compound & symmetry & theory & shear modulus [GPa] & Young's modulus [GPa] \\
\hline
LaYO3 (lanthanum yttrium oxide) & No. 8 & r²SCAN & 55 & 147 \\
Cd4TeSe3 & No. 25 & r²SCAN+rVV10 & 14 & 39 \\
α-zinc phosphate & No. 15 & r²SCAN & 23 & 57 \\
MgB12H9 & C2/m & r²SCAN & 32 & 77 \\